Computed values

When a neutral vacant phosphorus site (site 3 of 8) in ordered In₀.₇₅Ga₀.₂₅P (P3m1, #156) (48-atom simulation cell, with respect to the elemental phases) is calculated with DFT-PBEsol, the formation enthalpy is 3.12 eV. When a neutral vacant phosphorus site in WP (P6̄m2, #187) (36-atom supercell, W-rich conditions) is calculated with PET-OMat-S (machine-learned potential), the formation enthalpy is 1.84 eV. We ran DFT-r2SCAN on a neutral tungsten antisite on the sulfur site (site 5 of 6) in MoWTaS₆ (Cm, #8) (27-atom simulation cell, with respect to the elemental phases) (remark: doubtful: it includes the strain energy of another functional's geometry) and found that its formation enthalpy is 4.96 eV. When a neutral In vacancy (site 5 of 5) in In5P2As3 (Cm) (30-atom cell, from the pure elements) is calculated with DFT-PBEsol (remark: doubtful), the formation enthalpy is 4.04 eV. When a neutral arsenic antisite on the antimony site (site 3 of 3) in Al₇As₄Sb₃ (R3m, #160) (42-atom simulation cell, with respect to the elemental phases) is calculated with PBE+D3(BJ) (remark: doubtful: it includes the strain energy of another functional's geometry), the formation enthalpy is -0.85 eV. We ran WC on a neutral vacant titanium site in VTiSi₄ (P2/c, #13) (24-atom simulation cell, with respect to the elemental phases) (remark: doubtful: it includes the strain energy of another functional's geometry) and found that its formation enthalpy is 3.29 eV. When a neutral hydrogen interstitial in Si₄CGe₃ (Amm2, #38) (32-atom simulation cell, with respect to the elemental phases) is calculated with DFT-PBE, the formation enthalpy is -0.98 eV. When a neutral vacant silicon site (site 2 of 2) in Nb₂Si₃C₅ (Cm, #8) (30-atom simulation cell, with respect to the elemental phases) is calculated with AM05 (remark: doubtful: it includes the strain energy of another functional's geometry), the formation enthalpy is 2.25 eV. We ran PET-MAD-S 1.6 (machine-learned potential) on a neutral hafnium antisite on the tungsten site (site 3 of 3) in Al₂W₃HfC₂ (P3m1, #156) (32-atom simulation cell, with respect to the elemental phases) and found that its formation enthalpy is -2.08 eV. When a neutral vacant niobium site in NbZrHf₂N₄ (Cmmm, #65) (32-atom simulation cell, with respect to the elemental phases) is calculated with DFT-PBEsol, the formation enthalpy is 1.52 eV. We ran DFT-PBEsol on a neutral O vacancy (next to 1 Al) in ScBi2AlO6 (R3) (30-atom cell, from the pure elements) and found that its formation enthalpy is 4.57 eV. We ran DFT-PBEsol on a neutral phosphorus antisite on the antimony site (next to 4 Al) in InAl₃P₂Sb₂ (P1, #1) (32-atom simulation cell, with respect to the elemental phases) (remark: doubtful: it includes the strain energy of another functional's geometry) and found that its formation enthalpy is -0.42 eV.